Calculated properties

crystal & functional & computed bandgap energy [eV] \\
\hline
half-Heusler HfIrSb & DD-RSH-CAM & 1.61 \\